DFT results

B3N2P (Imm2) | r2SCANh | theoretical E_gap: 1.44 eV
YAg4Ga (F-43m) | HSE06 | theoretical E_gap: 0.00 eV